DFT results

Compound, Symmetry, System, Method, net magnetic moment of the vacancy supercell relative to the pristine supercell [μB]
Ba3Pt2Zn, Pnma, neutral Pt vacancy, r2SCAN, 0.00
CaTaN2, R-3m, neutral nitrogen monovacancy (V(N)), r2SCAN, 0.00
AgMgGaSe3, Cm, neutral Ag vacancy, r²SCAN+rVV10, 0.00
YMg2Pt, Cmcm, neutral magnesium monovacancy (V(Mg)), r2SCAN, 0.00